First-principles data

Calculations on Rh3 Sr2 in Cmce, orthorhombic with r²SCAN yield a states at the Fermi level of 0.66 per eV per atom.
With r²SCAN, we obtain for Ca1 Ga5 Pd3 in Cmcm, orthorhombic a states at the Fermi level of 0.29 per eV per atom.